Simulation summary

NiPdAg2O4 (P2/m) was studied in optPBE-vdW (remark: doubtful: the cell and its end members may not have kept one structure), where its ΔE_mix vs. P2/m PdAgO2 and P2/m NiAgO2 equals 26.39 meV atom⁻¹.